{"formula": "aluminum nitride", "case": "vacancy on the N sublattice complexed with Zn incorporated on the Al sublattice (VN–ZnAl), charge +1, spin 1/2, about Cs symmetry, nucleus: N with 4 Al at 1.84 to 1.92 Å, 1.84 Å from the atom with the most spin, mean of 2 alike", "xc": "PBEsol on HSE06 geometries", "isotropic ¹⁴N hyperfine coupling a [MHz]": 4.49, "axial ¹⁴N hyperfine coupling b (A∥ = a + 2b) [MHz]": 1.20, "quadrupole coupling eQVzz/h of ¹⁴N [MHz]": 0.37, "net spin on the atom (in its Voronoi cell) [electrons]": 0.025}